Simulation summary

zinc-blende SiGe, V_Ge center, an ordered alloy, net spin 2 μB at charge -2 and 1 μB at charge -3 by DFT (r2SCAN) (remark: the same atoms are lower as another defect; the spin is unsure; it has rearranged away from the named sites; this method missed its lab check) → transition level above valence band (-2/-3) 0.25 eV, transition level below conduction band (-2/-3) 0.53 eV
clean TiN(100), reaction [C2F3O2]* + MoO2Cl2 → Cl* + [C2F3O2]MoO2Cl* at a full inhibitor layer of CF3COOH (bound by CF3COOH → C2O2F3* + ½ H2; 5.6 per nm²), less one molecule per cell,, 1.78 nm² cell by r2SCAN+rVV10 (remark: an unconfirmed saddle) → reacting Mo-O distance at the transition state 2.78 Å, reacting Cl-Ti distance at the transition state 3.59 Å, reacting Mo-Cl distance at the transition state 2.40 Å, reacting O-Ti distance at the transition state 3.08 Å
Si (Fd-3m), (110) surface, 19.2 Å slab, relaxed in the 1×1 cell, cut between atomic planes 1.92 Å apart, for the Si atom 2.13 Å below the outermost atom by DFT (r2SCAN) → outward displacement from the bulk site -0.02 Å, lateral displacement from the bulk site 0.05 Å, Bader charge -0.01 e, shortest Si-Si distance 2.303 Å
CaCdPb (P6̄2m, #189), r2SCAN structure by r2SCAN + spin-orbit coupling + Boltzmann transport with a constant mean free path (remark: the same calculation in r2SCAN missed its lab check) → apparent carrier density from the size of the mean Hall coefficient at 295 K 0.338 ×10²² cm⁻³, Hall mobility at 295 K per nm of mean free path 3.30 cm²/(V s)